At the r2SCAN + SOC level, C4H9NaO7 (space group P-1) shows a VB spin splitting of 0.00 meV, a valence-band spin-splitting coefficient α of 0.00 eV Å, a spin splitting ΔCB of 0.00 meV and a conduction-band spin-splitting constant α of 0.00 eV Å.

At the DFT (r2SCAN) level, intermetallic CaLa2Ni4In2 (space group C2/m) shows a width of the hyperbolic region of 0.00 eV and a mean ε2 over 800–2500 nm (interband only, no Drude term) of 37.